{"formula": "orthorhombic Rh3AgCu2Al2", "sg": "Pmmm, #47", "case": "+1.6% strain applied along the [010] axis", "xc": "DFT (r2SCAN)", "largest Rh–ligand distance in the first coordination shell [Å]": 2.655, "average lateral strain [%]": -0.428}